Q: What does LDA+U give for Sc2InCu3O6 [C2/m]?
A: The formation energy referenced to the R3̄m phases of ScCuO₂ and InCuO₂ is 25.04 meV atom⁻¹.